Calculated properties

thermal ALD of TiSi2 on silicon-terminated TiSi2(111) (C54 structure) with Ti(N(CH3)2)4 as the titanium precursor followed by Si3H8 as the co-reactant, doses: 10 Pa for 2 s then 100 Pa for 10 s, with 5 s purges by a mean-field microkinetic model on rev-vdW-DF2 (worse than guessing on published processes) (remark: this model missed its lab check; growth from the precursor alone may be false; the model has no sink for the precursor's carbon, so any that stays limits growth; saturation is unsure, as dense layers rebuild the surface; no growth of TiSi2, with solid SiC favoured; that may be false, as this functional puts deposition too far uphill) → net growth per cycle of silicon at a deposition temperature of 100 °C 0.00 atoms/nm², net growth per cycle of titanium at a deposition temperature of 100 °C 0.00 atoms/nm², net growth per cycle of silicon at a deposition temperature of 200 °C 0.00 atoms/nm², net growth per cycle of titanium at a deposition temperature of 200 °C 0.00 atoms/nm²
bond scission of adsorbed Mo(CO)6 that gives Mo(CO)5* and CO* on Si-terminated MoSi2(112) with the tetragonal crystal structure by rev-vdW-DF2 (remark: this method puts whole depositions too far uphill) → reaction energy E_rxn, non-interacting separate adsorbates -0.49 eV
amorphous In-Ga-Zn oxide (In:Ga:Zn = 2:1:1), O atom (bonded to 1 In, 1 Ga and 1 Zn; 2.07 Å from the defect) at interstitial H (charge +1; as a hydroxyl; nearest metals In at 2.6 Å, In at 2.8 Å, Ga at 2.8 Å, In at 2.9 Å and Ga at 3.1 Å) by HSE06 on r2SCAN geometries (remark: such values missed their lab check; a learned potential made the glass) → C_Q (e²qQ/h) of ¹⁷O 3.31 MHz
CO2 on fluorinated α-Al2O3(0001) with 15.3 bridging F/nm², 0.73 intact molecules per nm² by r2SCAN+rVV10 → net QTAIM charge of the adsorbate 0.00 e, vacuum level shift upon adsorption -0.01 eV
interstitial H near the HfO2/Si(001) interface, 2.2 Å into the amorphous HfO2 from interface 1, the upper (001) face of Si against HfO2, bonded to 1 O at charge +1, bonded to 1 Hf + 1 Si at charge -1 by HSE06 (remark: one site in one model; one charge is only metastable; its depth differs with its charge; this method missed its lab check) → +1/-1 trap level above the silicon valence band edge 1.35 eV, CTL (+1/-1) depth below the Si CBM -0.22 eV, (+1/-1) charge transition level above the a-HfO2 VBM 3.60 eV, (+1/-1) charge transition level below the CBM of amorphous HfO2 1.96 eV
SiO2(101) (α-cristobalite, single SiOH: 4.9 nm⁻²), surface O atom (bonded to H and Si, and to Ta of the adsorbate; level with the adsorbate-free surface's top heavy atom) beside the adsorbed product of the step O-TaCl4* + H2O → O-TaCl3(OH)* + HCl (earlier: TaCl5 binds at O-H and loses Cl as HCl), areal coverage of 0.61 per square nanometer by r2SCAN ΔSCF on r2SCAN+rVV10 geometries (remark: its lab check passed, but had no case like this; the product may have lower forms) → O 1s XPS peak position on a binding-energy scale zeroed at the adsorbate-free surface's vacuum level and calibrated with one measured line 539.62 eV, O 1s chemical shift referenced to the substrate's own O 1s line 1.64 eV, O 1s BE shift from the substrate line (initial-state part only) 1.52 eV, screening component of the substrate-referenced oxygen 1s binding-energy shift 0.12 eV
fcc iridium, Cd on a lattice site by r²SCAN (remark: the same calculation in PBEsol missed its lab check) → trace of the relaxation volume tensor 3.9 Å^3, strain derivative of the formation energy under tensile biaxial strain in the (111) plane -139 meV/%, dE_f/dε (uniaxial stress ∥ [100], tensile ε > 0) -41 meV/%
Ge–O scission in GeH3-OH(aq) by F⁻(aq), microsolvated by 3 extra waters, 1 mol/L etchant, associative route by ωB97M-V/SMD//B3LYP-D4 (remark: this method missed its lab check; the change with temperature is unreliable; rough, as its top isn't a saddle) → Gibbs energy of activation at 80 °C taken as the largest increase from the reactants or any preceding minimum 94.0 kJ mol⁻¹, common logarithm of the transition-state theory (TST) rate per bond per second in 1 molar etchant at 80 °C -1.0